At the HSE06 hybrid DFT level, Hg2GaAl (space group C2/m) shows a compression modulus of 49 GPa.
At the SevenNet-l3i5 (machine-learned potential) level, CdAlGeN₃ (space group P2₁) shows a compression modulus of 158 GPa.
According to r2SCAN meta-GGA, Pd₂P (space group Fm3̄m) has a compression modulus of 169 GPa.
According to r2SCAN meta-GGA, Ta₂Hf₂Ru (space group I4/mmm) has a compression modulus of 149 GPa.
According to MACE-MPA-0 (machine-learned potential), Cd₃ZnTe₃S (space group Pmm2) has a compression modulus of 38 GPa.
According to MACE-MPA-0 (machine-learned potential), MnPd₇ (space group Fm3̄m) (remark: not the ground state) has a compression modulus of 143 GPa.
According to vdW-DF2, GaAlSe₂ (space group P6̄m2) has a compression modulus of 25 GPa.
At the rVV10 level, Nb3SnS8 (space group P-3m1) shows a compression modulus of 39 GPa.
According to r2SCAN meta-GGA, SnPbC₃Si₃ (space group Pm) has a compression modulus of 65 GPa.
At the PET-OMAD-S+D3(BJ) (machine-learned potential) level, NaLiZnSeS (space group Cm) shows a compression modulus of 44 GPa.
At the EAM (force field) level, Ta6NiPt (space group Pm-3) shows a compression modulus of 154 GPa.
According to DFT (PBEsol), HfTi₂Zn₃ (space group P4/mmm) has a compression modulus of 127 GPa.
According to PET-OMAD-S+D3(BJ) (machine-learned potential), HfNb2O7 (space group Pa-3) has a compression modulus of 46 GPa.
According to MACE-MPA-0 (machine-learned potential), In2Al5Sb4As3 (space group R3m) has a compression modulus of 53 GPa.
At the PET-MAD-S 1.6 (machine-learned potential) level, Cs₂Pt₃Te₄ (space group Fmmm) shows a compression modulus of 18 GPa.
According to DFT (PBEsol), BaInO₆I (space group P312) has a compression modulus of 83 GPa.